Simulation summary

We ran r2SCAN meta-GGA on an O atom (bonded to 4 In; 3.70 Å from the defect) at interstitial H (charge -1; as a hydroxyl; nearest metals In at 2.7 Å, In at 2.8 Å, In at 2.8 Å, In at 2.8 Å and In at 2.9 Å) in amorphous In-Zn oxide (In:Zn = 5:1) (remark: not checked against measurements; a learned potential made the glass; metals trap two of the electrons, and in HSE06 such forms are almost never as stable as charge +1; includes a lasting rearrangement of the glass; without the cell's charged background, about 0.2 eV higher per unit of positive charge; with the core hole its sign may differ) and found that its initial-state O 1s binding-energy shift (relative to its element's mean in the defect-free film) is -0.11 eV and its initial-state O 1s binding-energy shift (relative to the same atom without the defect) is -0.02 eV. We ran HSE06 ΔSCF on r²SCAN geometries on the (Hᵢ + V_Hf) complex in HZO in Pc, monoclinic (polar orthorhombic phase, Hf and Zr in alternate (001) planes, charge -1, atom: O with 1 H at 0.98 Å and 2 Zr at 2.09 to 2.17 Å, 1.0 Å from the defect) (remark: such values missed their lab check) and found that its core-level O 1s binding-energy shift (relative to the same site in the perfect crystal) is 1.21 eV and its core-level O 1s binding-energy shift (relative to the mean over O's sites in the perfect crystal) is 0.97 eV.